{"compound": "In-Ga-O in the amorphous phase (In:Ga at. ratio 1:2)", "system": "O atom (bonded to 3 Ga; 2.44 Å from the defect) at an O vacancy with one H 4.3 Å away (charge +1; as H on metal; the missing O was bonded to 1 In and 2 Ga; the metals nearest to the vacant site are Ga at 1.9 Å, In at 2.0 Å, Ga at 2.3 Å, In at 2.9 Å and Ga at 3.5 Å)", "method": "HSE06 on r²SCAN geometries", "remark": "such values missed their lab check; a learned potential made the glass", "¹⁷O quadrupole coupling C_Q (eQV_zz/h) [MHz]": 3.71}
{"compound": "amorphous Ga-Zn oxide (Ga:Zn = 2:1)", "system": "O atom (bonded to 1 Ga and 2 Zn; 2.94 Å from the defect) at an O vacancy holding one H (charge +1; as H on metal; the missing O was bonded to 2 Ga and 1 Zn; nearest metals Ga at 1.6 Å, Zn at 1.9 Å, Ga at 2.1 Å, Zn at 3.4 Å and Zn at 3.7 Å)", "method": "r²SCAN", "remark": "such values missed their lab check; a learned potential made the glass", "¹⁷O quadrupole coupling C_Q (eQV_zz/h) [MHz]": -5.21, "η_Q": 0.89}
{"compound": "In-Ga-O in the amorphous phase (In:Ga at. ratio 1:5)", "system": "O atom (bonded to 1 In and 2 Ga; 3.01 Å from the defect) at an O vacancy holding one H (charge +1; as H on metal; the missing O was bonded to 4 Ga; nearest metals Ga at 1.9 Å, Ga at 2.1 Å, Ga at 2.5 Å, Ga at 2.7 Å and Ga at 3.0 Å)", "method": "LAK on r²SCAN geometries", "remark": "such values missed their lab check; a learned potential made the glass; the structure isn't a minimum in HSE06; includes a lasting rearrangement of the glass", "¹⁷O quadrupole coupling C_Q (eQV_zz/h) [MHz]": 5.08}
{"compound": "amorphous oxide with a metal composition of In:Ga:Zn = 2:1:2", "system": "O atom (bonded to 3 In and 1 Zn at 1.99 to 2.31 Å), quenched, defect-free, sample ID 6", "method": "HSE06 on r²SCAN geometries", "remark": "such values missed their lab check; a learned potential made the glass", "¹⁷O quadrupole coupling C_Q (eQV_zz/h) [MHz]": 1.86}
{"compound": "In-Zn-O in the amorphous phase (In:Zn at. ratio 2:1)", "system": "O atom (bonded to 2 In and 2 Zn; 3.79 Å from the defect) at an O vacancy (charge 0; the missing O was bonded to 3 In and 1 Zn; nearest metals Zn at 1.8 Å, In at 1.8 Å, In at 2.5 Å, In at 2.7 Å and Zn at 3.8 Å)", "method": "r²SCAN", "remark": "such values missed their lab check; a learned potential made the glass", "¹⁷O quadrupole coupling C_Q (eQV_zz/h) [MHz]": -3.35, "η_Q": 0.13}
{"compound": "In-Zn-O in the amorphous phase (In:Zn at. ratio 5:1)", "system": "O atom (bonded to 4 In; 3.87 Å from the defect) at interstitial H (charge +1; as a hydroxyl; nearest metals Zn at 2.3 Å, In at 2.4 Å, In at 2.4 Å, In at 2.6 Å and In at 3.7 Å)", "method": "r²SCAN", "remark": "such values missed their lab check; a learned potential made the glass", "¹⁷O quadrupole coupling C_Q (eQV_zz/h) [MHz]": -2.33, "η_Q": 0.67}
{"compound": "In-Ga-O in the amorphous phase (In:Ga at. ratio 1:1)", "system": "O atom (bonded to 1 In and 2 Ga; 3.69 Å from the defect) at interstitial H (charge -1; as a hydroxyl; nearest metals Ga at 2.6 Å, In at 2.7 Å, In at 2.9 Å, In at 2.9 Å and Ga at 2.9 Å)", "method": "LAK on r²SCAN geometries", "remark": "such values missed their lab check; a learned potential made the glass; metals trap two of the electrons, and in HSE06 such forms are almost never as stable as charge +1", "¹⁷O quadrupole coupling C_Q (eQV_zz/h) [MHz]": 6.09}
{"compound": "In-Zn-O in the amorphous phase (In:Zn at. ratio 1:3)", "system": "O atom (bonded to 2 In and 2 Zn; 2.64 Å from the defect) at interstitial H (charge -1; as H on metal; nearest metals Zn at 1.7 Å, In at 1.9 Å, Zn at 2.2 Å, In at 2.5 Å and Zn at 2.9 Å)", "method": "HSE06 on r²SCAN geometries", "remark": "such values missed their lab check; a learned potential made the glass; usually not the lowest form at this charge", "¹⁷O quadrupole coupling C_Q (eQV_zz/h) [MHz]": -2.57}
{"compound": "amorphous InGaZnO4 (cooled at 3 K/ps)", "system": "O atom (bonded to 2 In and 1 Ga; 3.02 Å from the defect) at an O vacancy (charge 0; the missing O was bonded to 2 In and 2 Zn; nearest metals In at 1.9 Å, In at 1.9 Å, Zn at 2.2 Å, Zn at 2.3 Å and Ga at 3.4 Å)", "method": "r²SCAN", "remark": "such values missed their lab check; a learned potential made the glass", "¹⁷O quadrupole coupling C_Q (eQV_zz/h) [MHz]": 5.07, "η_Q": 0.35}
{"compound": "Ga-Zn-O in the amorphous phase (Ga:Zn at. ratio 1:1)", "system": "O atom (bonded to 2 Ga and 1 Zn; 2.98 Å from the defect) at an O vacancy (charge 0; the missing O was bonded to 1 Ga and 2 Zn; nearest metals Ga at 1.5 Å, Zn at 1.6 Å, Zn at 1.8 Å, Zn at 2.9 Å and Zn at 3.8 Å)", "method": "r²SCAN", "remark": "such values missed their lab check; a learned potential made the glass", "¹⁷O quadrupole coupling C_Q (eQV_zz/h) [MHz]": 5.11, "η_Q": 0.77}
{"compound": "Ga-Zn-O in the amorphous phase (Ga:Zn at. ratio 1:2)", "system": "O atom (bonded to 1 Ga and 3 Zn; to 1 Ga and 2 Zn without the defect; 2.70 Å from the defect) at interstitial H (charge -1; as a hydroxyl; nearest metals Zn at 2.2 Å, Zn at 2.4 Å, Zn at 2.4 Å, Zn at 2.5 Å and Zn at 2.6 Å)", "method": "HSE06 on r²SCAN geometries", "remark": "such values missed their lab check; a learned potential made the glass; metals trap two of the electrons, and in HSE06 such forms are almost never as stable as charge +1; includes a lasting rearrangement of the glass", "¹⁷O quadrupole coupling C_Q (eQV_zz/h) [MHz]": -3.28}
{"compound": "Ga-Zn-O in the amorphous phase (Ga:Zn at. ratio 1:5)", "system": "O atom (bonded to 4 Zn; 3.58 Å from the defect) at interstitial H (charge +1; as a hydroxyl; nearest metals Zn at 2.5 Å, Zn at 2.5 Å, Ga at 2.7 Å, Zn at 2.9 Å and Zn at 3.3 Å)", "method": "r²SCAN", "remark": "such values missed their lab check; a learned potential made the glass", "¹⁷O quadrupole coupling C_Q (eQV_zz/h) [MHz]": 2.82, "η_Q": 0.34}
{"compound": "In-Zn-O in the amorphous phase (In:Zn at. ratio 1:5)", "system": "O atom (bonded to 1 In and 2 Zn; to 1 In and 3 Zn without the defect; 1.60 Å from the defect) at interstitial H (charge -1; as a hydroxyl; nearest metals Zn at 2.4 Å, Zn at 2.5 Å, Zn at 2.7 Å, Zn at 2.8 Å and Zn at 2.8 Å)", "method": "r²SCAN", "remark": "such values missed their lab check; a learned potential made the glass; it may ionize in a larger cell; metals trap two of the electrons, and in HSE06 such forms are almost never as stable as charge +1", "¹⁷O quadrupole coupling C_Q (eQV_zz/h) [MHz]": -3.56, "η_Q": 0.80}
{"compound": "amorphous oxide with a metal composition of In:Ga:Zn = 1:3:2", "system": "O atom (bonded to 1 In and 2 Ga; 3.20 Å from the defect) at an O vacancy (charge 0; the missing O was bonded to 2 In and 2 Zn; nearest metals Zn at 1.4 Å, In at 1.8 Å, Zn at 2.3 Å, In at 3.1 Å and Zn at 3.2 Å)", "method": "LAK on r²SCAN geometries", "remark": "such values missed their lab check; a learned potential made the glass", "¹⁷O quadrupole coupling C_Q (eQV_zz/h) [MHz]": 4.11}
{"compound": "In-Ga-O in the amorphous phase (In:Ga at. ratio 2:1)", "system": "O atom (bonded to 2 In and 1 Ga; 3.30 Å from the defect) at an O vacancy holding one H (charge +1; as H on metal; the missing O was bonded to 2 In and 1 Ga; nearest metals Ga at 1.9 Å, In at 2.1 Å, In at 2.2 Å, In at 3.4 Å and In at 3.6 Å)", "method": "r²SCAN", "remark": "such values missed their lab check; a learned potential made the glass", "¹⁷O quadrupole coupling C_Q (eQV_zz/h) [MHz]": -4.79, "η_Q": 0.80}
{"compound": "amorphous In-Ga-Zn oxide (In:Ga:Zn = 1:2:1)", "system": "O atom (bonded to 2 Ga and 2 Zn; 3.27 Å from the defect) at an O vacancy (charge 0; the missing O was bonded to 2 Ga and 1 Zn; nearest metals Ga at 1.6 Å, Ga at 1.9 Å, Zn at 2.6 Å, Ga at 3.0 Å and Ga at 3.1 Å)", "method": "HSE06 on r²SCAN geometries", "remark": "such values missed their lab check; a learned potential made the glass", "¹⁷O quadrupole coupling C_Q (eQV_zz/h) [MHz]": -3.05}
{"compound": "In-Zn-O in the amorphous phase (In:Zn at. ratio 1:2)", "system": "O atom (bonded to 4 Zn; 2.97 Å from the defect) at an O vacancy holding one H (charge -1; as H on metal; the missing O was bonded to 2 In and 2 Zn; nearest metals Zn at 1.9 Å, In at 2.1 Å, Zn at 2.4 Å, In at 2.5 Å and Zn at 2.9 Å)", "method": "HSE06 on r²SCAN geometries", "remark": "such values missed their lab check; a learned potential made the glass; it may ionize in a larger cell; metals trap two of the electrons, and in HSE06 such forms are almost never as stable as charge +1; includes a lasting rearrangement of the glass", "¹⁷O quadrupole coupling C_Q (eQV_zz/h) [MHz]": 2.62}
{"compound": "amorphous oxide with a metal composition of In:Ga:Zn = 10:1:1", "system": "O atom (bonded to 1 In and 3 Zn; to 2 In and 2 Zn without the defect; 3.12 Å from the defect) at an O vacancy holding one H (charge -1; as H on metal; the missing O was bonded to 4 In; nearest metals In at 2.0 Å, In at 2.4 Å, Zn at 2.6 Å, In at 2.8 Å and In at 2.8 Å)", "method": "HSE06 on r²SCAN geometries", "remark": "such values missed their lab check; a learned potential made the glass; it may ionize in a larger cell; metals trap two of the electrons, and in HSE06 such forms are almost never as stable as charge +1; includes a lasting rearrangement of the glass", "¹⁷O quadrupole coupling C_Q (eQV_zz/h) [MHz]": -0.90}
{"compound": "amorphous oxide with a metal composition of In:Ga:Zn = 5:1:6", "system": "O atom (bonded to 3 In and 1 Zn; 3.93 Å from the defect) at interstitial H (charge -1; as a hydroxyl; nearest metals Zn at 2.4 Å, Zn at 2.4 Å, In at 2.6 Å, In at 2.7 Å and Ga at 3.1 Å)", "method": "r²SCAN", "remark": "such values missed their lab check; a learned potential made the glass; it may ionize in a larger cell; metals trap two of the electrons, and in HSE06 such forms are almost never as stable as charge +1", "¹⁷O quadrupole coupling C_Q (eQV_zz/h) [MHz]": -1.87, "η_Q": 0.89}
{"compound": "amorphous oxide with a metal composition of In:Ga:Zn = 2:3:1", "system": "O atom (bonded to 1 In and 2 Ga; 3.31 Å from the defect) (the higher in coupling of 2 such) at interstitial H (charge -1; as a hydroxyl; nearest metals Ga at 2.4 Å, Ga at 2.5 Å, In at 2.6 Å, Ga at 2.8 Å and In at 3.2 Å)", "method": "LAK on r²SCAN geometries", "remark": "such values missed their lab check; a learned potential made the glass; the structure isn't a minimum in HSE06; metals trap two of the electrons, and in HSE06 such forms are almost never as stable as charge +1", "¹⁷O quadrupole coupling C_Q (eQV_zz/h) [MHz]": 6.17}
{"compound": "amorphous oxide with a metal composition of In:Ga:Zn = 3:1:1", "system": "O atom (bonded to 3 In; to 4 In without the defect; 2.68 Å from the defect) at an O vacancy holding one H (charge -1; as H on metal; the missing O was bonded to 2 In and 2 Zn; nearest metals Zn at 1.7 Å, In at 2.2 Å, Zn at 2.3 Å, In at 2.6 Å and Zn at 3.7 Å)", "method": "r²SCAN", "remark": "such values missed their lab check; a learned potential made the glass; it may ionize in a larger cell; metals trap two of the electrons, and in HSE06 such forms are almost never as stable as charge +1", "¹⁷O quadrupole coupling C_Q (eQV_zz/h) [MHz]": 5.89, "η_Q": 0.40}
{"compound": "Ga-Zn-O in the amorphous phase (Ga:Zn at. ratio 5:1)", "system": "O atom (bonded to 3 Ga; 3.52 Å from the defect) at an O vacancy holding one H (charge -1; as H on metal; the missing O was bonded to 2 Ga and 2 Zn; nearest metals Zn at 1.6 Å, Ga at 1.8 Å, Ga at 2.1 Å, Zn at 2.2 Å and Ga at 3.2 Å)", "method": "r²SCAN", "remark": "such values missed their lab check; a learned potential made the glass; metals trap two of the electrons", "¹⁷O quadrupole coupling C_Q (eQV_zz/h) [MHz]": 5.60, "η_Q": 0.62}
{"compound": "am-Ga2O3", "system": "O atom (bonded to 2 Ga; to 3 Ga without the defect; 1.52 Å from the defect) at interstitial H (charge +1; as a hydroxyl; nearest metals Ga at 2.3 Å, Ga at 2.3 Å, Ga at 2.5 Å, Ga at 2.5 Å and Ga at 3.1 Å)", "method": "r²SCAN", "remark": "such values missed their lab check; a learned potential made the glass", "¹⁷O quadrupole coupling C_Q (eQV_zz/h) [MHz]": -5.38, "η_Q": 0.29}
{"compound": "am-In2O3", "system": "O atom (bonded to 4 In; 2.82 Å from the defect) at an O vacancy holding one H (charge +1; as H on metal; the missing O was bonded to 4 In; nearest metals In at 2.0 Å, In at 2.4 Å, In at 2.5 Å, In at 2.6 Å and In at 3.4 Å)", "method": "LAK on r²SCAN geometries", "remark": "such values missed their lab check; a learned potential made the glass; the sign means little, as η is near 1", "¹⁷O quadrupole coupling C_Q (eQV_zz/h) [MHz]": 1.71}